First-principles data

Formula  Symmetry  System  Theory  Remark  Result
hydroxylated α-Al2O3(0001) surface with 15.3 bridging OH groups per nm²  -  C atom (in C2F3O2; bonded to 2 O and C) of the adsorbed product of the step OH* + CF3COOH → O2CCF3* + H2O, areal coverage of 0.73 per square nanometer  r²SCAN ΔSCF on r²SCAN+rVV10 geometries  its lab check passed, but had no case like this; the product may have lower forms; less sure, as electrons probably drifted into a level that the hole pulls down  EB(C 1s) (adsorbate-free surface E_vac = 0, calibrated to one experimental line) 293.40 eV
Ca5Ge3  I4/mcm  r2SCAN structure  r²SCAN + Boltzmann transport with a constant mean free path  not checked against measurements; the structure isn't fully relaxed; its Fermi surface is small, so slight doping could change this greatly  transverse orbital magnetoresistance Δρ/ρ at Bλ = 100 T nm (averaged over three axes) 2.5 %; transverse orbital magnetoresistance Δρ/ρ at Bλ = 1000 T nm (averaged over three axes) 120 %; three-axis-averaged longitudinal orbital magnetoresistance at Bλ = 100 T·nm 0.58 %; three-axis-averaged longitudinal orbital magnetoresistance at Bλ = 1000 T·nm 7.0 %
OH-terminated amorphous TiO2 (4.1 OH nm⁻²)  -  reaction O-H* + MoOCl4 → O-MoOCl3* + HCl, 1.46 nm² supercell, gas pressure 10 Pa  transition-state theory on rev-vdW-DF2//r²SCAN+rVV10  this method missed its lab check on sticking probabilities; a lower path may exist; one patch of a glass that a learned potential made; with estimated vibrations  Arrhenius activation energy of the reaction from the adsorbed state at 250 °C 0.40 eV; log10 of the forward rate constant from the adsorbed state (s⁻¹) at 250 °C 8.8; log10 of the rate constant of the reverse reaction in s⁻¹ at 250 °C 7.1; log10 of the reactive sticking coefficient at 250 °C -0.9
originally adsorbate-free bixbyite In2O3(111) following oxygen-to-chlorine exchange (6.8 O removed per nm², 2 Cl added per O removed)  -  reaction O(surface) + 2 HCl(g) → 2 Cl(surface) + H2O(g), lateral cell area of 1.78 nm²  RPBE//r²SCAN+rVV10  not checked against measurements; a rebuilt layer, which a real surface needn't reach  mean ΔE_rxn from zero up to this coverage -1.05 eV; mean ΔE_rxn from 5.1 nm⁻² up to this coverage -0.88 eV
bare Ru(0001)  -  reaction Ru(EtCp)2 → C14H17Ru* + H* (by C-H scission; Ru(EtCp)2 = bis(ethylcyclopentadienyl)ruthenium) at a full inhibitor layer of thiophene (bound by thiophene → C4H4S*; 2.5 per nm²), 1.57 nm² cell, gas at 10 Pa  transition-state theory on optB88-vdW//r²SCAN+rVV10  not checked against measurements; with estimated vibrations  Arrhenius activation energy of the reaction from the adsorbed state at 250 °C 0.89 eV; log10 of the forward rate constant from the adsorbed state (s⁻¹) at 250 °C 4.3; log10 of the rate constant of the reverse reaction in s⁻¹ at 250 °C 12.6; log10 of the reactive sticking coefficient at 250 °C -4.2
TiSi2  Fddd  0.2 at.% excess Ti, with a the shortest axis and c the longest  RPBE + transition-state theory with r²SCAN vibrations  the same calculation in r2SCAN missed its lab check on diffusion in compounds; leaves out a mechanism that could be faster; a lower path may exist  activation energy for net-transport (not tracer) diffusion of Si along the a axis at 300 °C 1.99 eV; log₁₀ of the a-axis Si diffusivity for net mass transport (not the tracer diffusivity) in cm²/s at 100 °C -28.7; log₁₀ of the a-axis Si diffusivity for net mass transport (not the tracer diffusivity) in cm²/s at 300 °C -19.3; log₁₀ of the a-axis Si diffusivity for net mass transport (not the tracer diffusivity) in cm²/s at 400 °C -16.7
H-covered Si(001)-2×1  -  reaction SiCl4(g) + H* → SiCl3* + HCl(g) (exchange with a surface group; the two bonds swap partners) at a surface Ge atom next to Ge, 2.36 nm² slab cell  RPBE//r²SCAN+rVV10  not checked against measurements  adsorption energy prior to reaction, negative for binding 0.28 eV; energy of the separated products relative to the separated reactants 0.72 eV
zinc-blende SiC  -  Sb-for-Si substitution  r²SCAN  -  net atomic charge of Sb from Bader analysis, defect charge state +1 1.76 e
non-crystalline In-Ga oxide of metal composition In:Ga = 3:1  -  O atom (neighbours Ga at 1.91 Å (which has 5 O), In at 2.23 Å (6 O), In at 2.25 Å (6 O), In at 2.36 Å (5 O)), defect-free melt-quenched model 1, after rearrangement to a lower-energy configuration, 1 eV broadening, energies calibrated against the measured peak of ZnO  r²SCAN with a full core hole  not checked against measurements; a learned potential made the glass  O K-edge absorption intensity at the top of peak 1 of 2 (as a cross section) 1.49 Mb; O K-edge XAS intensity at the top of peak 2 of 2 (as a cross section) 0.87 Mb
low-density a-InGaZnO4 model with ρ = 5.53 g·cm⁻³  -  O atom (neighbours Ga at 1.87 Å (which has 3 O), Ga at 1.91 Å (4 O), In at 2.29 Å (6 O), In at 2.46 Å (6 O); 2.96 Å from the defect) at an O vacancy (charge +1; the missing O was bonded to 2 Ga and 2 Zn; nearest metals Zn at 1.8 Å, Ga at 2.1 Å, Ga at 2.4 Å, Zn at 2.6 Å and Ga at 3.1 Å)  HSE06 on r²SCAN geometries  a learned potential made the glass; this form is never the stable one in HSE06  local s spin magnetization inside the PAW sphere 0.003 electrons; on-site p spin magnetisation within the PAW radius 0.043 electrons
H2SO4-facilitated water attack on cluster-modeled SiO2 (SiF3-OSi(OH)3) with Si-O bond rupture in an aqueous medium  -  1 M pre-complexed etchant, +3 explicit H2O, associative route, alternative to the lowest route found  PBE0-D3(BJ)/SMD//B3LYP-D4  this method missed its lab check; rough, as a constrained structure stands in for a saddle; the vibrations don't confirm a saddle  Gibbs energy of activation at 25 °C taken as the largest increase from the reactants or any preceding minimum 63.7 kJ mol⁻¹
cubic Al  Fm-3m  tantalum replacing aluminum at the pure edge (1/2)⟨110⟩ dislocation, Burgers vector b = 1/2⟨110⟩, ξ = ⟨112⟩, glide on (111), linear defect density of 1 per 9.8 Å  PBEsol  -  Ta nearest-neighbour distance at the dislocation core 2.7 angstrom; Loewdin partial charge of the tantalum atom at the dislocation core 0.03 e; core-centre distance of the minimum-energy site 1.2 angstrom; excess Voronoi cell volume at its preferred segregation site in the solute-free core -1.4 %